With r²SCAN+rVV10, we obtain for LaY3Rh3PtSbTe3 (space group Amm2) (temperature: 600, phases: crystal) a volume of the crystal at 600 K, by ab initio dynamics of 24.11 Å³ per atom.